Calculated properties

HfSi<sub>2</sub>Ti (#11), neutral native Hf interstitial (Hf<sub>i</sub>), 32 atoms per supercell, pure elements as reference by PBE → formation enthalpy 4.7 eV
C<sub>5</sub>Hf<sub>2</sub>Ta<sub>3</sub> (#12), neutral Ta vacancy defect (Vac<sub>Ta</sub>) (site 1 of 2), 30 atoms per supercell, pure elements as reference by PBEsol → formation enthalpy 7.3 eV
ruthenium diboride (#59), neutral O interstitial (O<sub>i</sub>), B-rich case, periodic cell with 24 atoms by r2SCAN → formation enthalpy 1.0 eV
AgCuAl (Imm2), neutral Ag vacancy, 27-atom cell, from the pure elements by PBEsol → formation enthalpy 0.9 eV
barium manganese arsenide (#139), neutral Ba vacancy defect (Vac<sub>Ba</sub>), 25 atoms per supercell, pure elements as reference by r2SCAN+rVV10 (remark: doubtful: it includes the strain energy of another functional's geometry) → formation enthalpy 4.0 eV
copper(II) oxide (#131), neutral O vacancy defect (Vac<sub>O</sub>), O-rich case, periodic cell with 32 atoms by PBE → formation enthalpy 1.9 eV
tetragonal rutile vanadium dioxide, neutral O vacancy defect (Va<sub>O</sub>), O-rich case, periodic cell with 24 atoms by PBEsol → formation enthalpy 3.9 eV
Cr3Si-type Nb<sub>3</sub>Pt, neutral Nb vacancy defect (Vac<sub>Nb</sub>), Nb-rich case, periodic cell with 32 atoms by PBEsol → formation enthalpy 2.5 eV
dihafnium silicide (#140), neutral Si vacancy defect (Vac<sub>Si</sub>), Si-rich case, periodic cell with 24 atoms by PBE (remark: doubtful: it includes the strain energy of another functional's geometry) → formation enthalpy 3.4 eV
N<sub>2</sub>NbTa (#164), neutral Ta vacancy defect (Vac<sub>Ta</sub>), referenced to the elemental phases, 32 atoms per supercell, biaxial ε<sub>∥</sub> = +1.2% in (0001) by PET-OMat-S (machine-learned potential) → formation enthalpy 0.9 eV
Al<sub>2</sub>As<sub>6</sub>GaIn<sub>3</sub> (#156), neutral antisite Ga on the As sublattice (Ga<sub>As</sub>) (site 2 of 6), 36 atoms per supercell, pure elements as reference by r2SCAN → formation enthalpy 2.3 eV
r-BN (R3m), neutral O interstitial, 50-atom cell, N-rich by r2SCAN (remark: doubtful: it includes the strain energy of another functional's geometry) → formation enthalpy 1.8 eV
BiCuOTe (#129), neutral antisite Te on the Bi sublattice (Te<sub>Bi</sub>), 32 atoms per supercell, pure elements as reference by PET-MAD-S 1.6 (machine-learned potential) → formation enthalpy 2.3 eV
EuGe2-type calcium disilicide (#164), neutral Ca vacancy defect (Vac<sub>Ca</sub>), Ca-rich case, periodic cell with 27 atoms by r2SCAN (remark: doubtful: it includes the strain energy of another functional's geometry) → formation enthalpy 2.6 eV
InAlPAs (Pm), neutral Al vacancy (site 2 of 3), 24-atom cell, from the pure elements by SevenNet-l3i5 (machine-learned potential) → formation enthalpy 2.9 eV
GeSi<sub>15</sub> (#38), neutral Si vacancy defect (Vac<sub>Si</sub>) (site 4 of 8), Ge-rich case, periodic cell with 32 atoms by AM05 (remark: doubtful: it includes the strain energy of another functional's geometry) → formation enthalpy 3.5 eV
SSeZn<sub>2</sub> (#156), neutral Zn vacancy defect (Vac<sub>Zn</sub>) (next to 1 S and 3 Se), 36 atoms per supercell, pure elements as reference by MACE-MPA-0 (machine-learned potential) → formation enthalpy 2.7 eV
AgF<sub>6</sub>PdRb<sub>2</sub> (#139), neutral Rb vacancy defect (Vac<sub>Rb</sub>), 30 atoms per supercell, pure elements as reference by r2SCAN (remark: doubtful: this method may have relaxed the cell to another structure than the given one) → formation enthalpy 4.1 eV
Nb4C2PS (P-6m2), neutral C vacancy, under +2.4% of biaxial strain in the (0001) plane, 32-atom cell, from the pure elements by LDA (remark: doubtful: it includes the strain energy of another functional's geometry) → formation enthalpy 1.7 eV
rock-salt nickel(II) oxide, neutral Ni vacancy defect (Vac<sub>Ni</sub>), O-rich case, periodic cell with 32 atoms by PBEsol → formation enthalpy -2.7 eV
HfZrO4 (Pmmn), neutral O vacancy (site 3 of 4), 48-atom cell, from the pure elements by PBEsol (remark: doubtful) → formation enthalpy 6.2 eV
BaSrTi2O6 (R3m), neutral Ti vacancy (site 2 of 2), 30-atom cell, from the pure elements by PBEsol → formation enthalpy 14.9 eV
TiO2 (Pnma), neutral O vacancy (2-fold site), 24-atom cell, O-rich by PBE → formation enthalpy 5.8 eV
Al<sub>6</sub>AsP<sub>2</sub>Sb<sub>3</sub> (#25), neutral P vacancy defect (Vac<sub>P</sub>) (site 2 of 2), 48 atoms per supercell, pure elements as reference by PBEsol → formation enthalpy 3.8 eV
Sc3InN4 (Fmmm), neutral In vacancy, 32-atom cell, from the pure elements by AM05 (remark: doubtful: it includes the strain energy of another functional's geometry) → formation enthalpy 4.9 eV
zircon-type calcium chromate, neutral antisite Cr on the Ca sublattice (Cr<sub>Ca</sub>), 36 atoms per supercell, pure elements as reference by r2SCAN+rVV10 (remark: doubtful: it includes the strain energy of another functional's geometry) → formation enthalpy 4.7 eV
LaZnPO (P4/nmm), neutral P vacancy, under -2.4% of biaxial strain in the (001) plane (on the ordered crystal's own axes), 32-atom cell, from the pure elements by WC (remark: doubtful: it includes the strain energy of another functional's geometry) → formation enthalpy 2.8 eV
TiTaSi4 (Amm2), neutral Ti vacancy, 30-atom cell, from the pure elements by PBE (remark: doubtful: it includes the strain energy of another functional's geometry) → formation enthalpy 1.8 eV
beta-silicon nitride, neutral Li interstitial (Li<sub>i</sub>), N-rich case, periodic cell with 42 atoms by PET-OMat-S (machine-learned potential) → formation enthalpy -0.3 eV
Al<sub>2</sub>AsP (#8), neutral Al vacancy defect (Vac<sub>Al</sub>) (site 2 of 6), 48 atoms per supercell, pure elements as reference by LDA (remark: doubtful: it includes the strain energy of another functional's geometry) → formation enthalpy 4.5 eV
InN<sub>6</sub>Sc<sub>4</sub>Y (#5), neutral F interstitial (F<sub>i</sub>), 36 atoms per supercell, pure elements as reference by r2SCAN → formation enthalpy 0.7 eV
Ga<sub>4</sub>Se<sub>7</sub>Sn (#7), neutral Se vacancy defect (Vac<sub>Se</sub>) (site 6 of 7), 24 atoms per supercell, pure elements as reference by PBEsol → formation enthalpy 2.1 eV